{"formula": "Y4GeBi2Te", "sg": "P2/m, #10", "case": "Sb on the Te site, 1 in every 4 substituted", "xc": "optB88-vdW", "remark": "doubtful: it includes the strain energy of another functional's geometry", "substitution energy [eV]": 0.91}
{"formula": "SnSi6CGe6", "sg": "P1", "case": "neutral Ge vacancy (site 6 of 6), 28-atom cell", "xc": "GGA-PBEsol", "remark": "doubtful: it relaxed to a cell whose proportions differ from the given one's by over 8%", "density of states within about 0.4 eV of the Fermi level [states/eV per atom]": 0.211}
{"formula": "Y2VIr3", "sg": "R-3m, #166", "case": "neutral Ir antisite on the vanadium site, pure-element reservoirs, 24-atom supercell", "xc": "r²SCAN-L", "remark": "doubtful: it includes the strain energy of another functional's geometry", "formation energy [eV]": 0.61}
{"formula": "LuNbN2", "sg": "P63/mmc, #194", "case": "neutral missing Lu atom, pure-element reservoirs, 32-atom supercell", "xc": "vdW-DF2", "remark": "doubtful: it includes the strain energy of another functional's geometry", "formation energy [eV]": 3.23}
{"formula": "Ni2Si", "sg": "P4/nmm, #129", "case": "(100) surface plane, 5.1 Å slab", "expt.": "bulk Ni2Si (Pnma): band gap = 0 eV (metallic, no gap)", "xc": "GGA-PBEsol", "calculated band gap [eV]": 0.00}
{"formula": "LaRuCoB2", "sg": "I-4m2, #119", "case": "(100) surface plane, 7.5 Å slab", "xc": "r²SCAN+rVV10", "work function [eV]": 4.11}
{"formula": "Ca4IrO6", "sg": "R-3c, #167", "case": "Zr on the Ca site (6-fold site), 1 in every 16 substituted", "xc": "DFT-LDA", "net spin moment of the cell [μB]": 2, "largest spin moment on one atom [μB]": 0.352}
{"formula": "LaCoNiAs2", "sg": "I-4m2", "xc": "SevenNet-0 (machine-learned potential)", "remark": "without LO-TO splitting", "highest zone-center phonon frequency [cm-1]": 246}
{"formula": "Y2HfZrN4", "sg": "P2/m, #10", "case": "neutral Hf antisite on the Y site (site 2 of 2), pure-element reservoirs, 32-atom supercell", "xc": "SevenNet-l3i5 (machine-learned potential)", "formation energy [eV]": 0.34}
{"formula": "Mo2AlC", "sg": "R3m, #160", "case": "(11-20) surface plane, 7.5 Å slab", "xc": "r²SCAN", "surface energy [J/m2]": 2.53}
{"formula": "In2Ga6Se7S", "case": "Br substituting for Se (site 1 of 7) in a sheet, 1 in 14", "xc": "HSE", "remark": "doubtful: this method may have relaxed the cell to another structure than the given one", "substitution energy [eV]": 1.47}
{"formula": "TiTa", "sg": "Cmmm", "case": "(100) surface, 4.6 Å film", "xc": "r²SCAN+SOC", "work function [eV]": 4.47}
{"formula": "Sr2GeO4", "sg": "P21/c, #14", "case": "Ru on the Ge site, 1 in every 4 substituted", "xc": "SevenNet-0 (machine-learned potential)", "substitution energy [eV]": 4.20}
{"formula": "Ir2CoAl", "sg": "P3m1, #156", "case": "(11-20) surface plane, 4.1 Å slab", "xc": "DFT-LDA", "remark": "doubtful: it includes the strain energy of another functional's geometry", "surface energy [J/m2]": 3.13}
{"formula": "Pd3Cu", "sg": "P63/mmc, #194", "case": "(0001) surface plane, 8.9 Å slab", "xc": "DFT-LDA", "density of states within about 0.2 eV of the Fermi level [states/eV per atom]": 1.207}
{"formula": "Y3RhAgPdGa3", "sg": "P-6, #174", "xc": "HSE", "calculated band gap [eV]": 0.00}
{"formula": "Na2HOBr", "sg": "P21/m", "case": "(010) surface, 5.6 Å film", "xc": "GGA-PBEsol", "surface energy [J/m2]": 0.37}
{"formula": "Ga2Al2PAs3", "sg": "Amm2", "case": "neutral As vacancy (site 1 of 2), 32-atom cell", "xc": "r²SCAN+D4", "remark": "doubtful", "net spin moment of the cell [μB]": 0.333, "largest spin moment on one atom [μB]": 0.044}
{"formula": "MnAl2Si", "sg": "P63/mmc", "case": "Zn substituting for Al, 1 in 16", "xc": "DFT-LDA", "density of states within about 0.4 eV of the Fermi level [states/eV per atom]": 0.491}
{"formula": "Fe2CoPd3", "sg": "P4/mmm, #123", "case": "(110) surface plane, 3.7 Å slab", "xc": "GGA-PBEsol", "density of states within about 0.2 eV of the Fermi level [states/eV per atom]": 1.036, "spin polarisation near the Fermi level [%]": -68.65, "largest spin moment on one atom [μB]": 3.114}
{"formula": "IrPd3Ni4Si8", "sg": "Cm, #8", "case": "neutral Pd self-interstitial, pure-element reservoirs, 32-atom supercell", "xc": "GGA-PBEsol", "formation energy [eV]": 0.22}
{"formula": "GdMn2Si2", "sg": "I4/mmm, #139", "case": "(100) surface plane, 5.8 Å slab", "xc": "GGA-PBEsol", "work function [eV]": 3.99}
{"formula": "Ca2Pb", "sg": "Pnma, #62", "case": "neutral missing Ca atom (4-fold site), supercell of 24 atoms", "xc": "r²SCAN", "calculated gap between filled and empty levels [eV]": 0.000}
{"formula": "Sr3Mg2Au3Sn", "sg": "Amm2", "case": "(010) surface, 20.2 Å film", "xc": "WC", "work function [eV]": 1.80}